formula  space group  method  high-frequency edge of the phonon DOS [1/cm]  phonon band centre [1/cm]  Debye temperature from the mean lattice vibrational frequency [K]  largest phonon band gap [1/cm]  ZPE [meV/atom]  c_v at 298 K [J/g·K]
Tm₂Ni₂Al  Immm  r2SCAN  318  150  287  51  27.8  0.245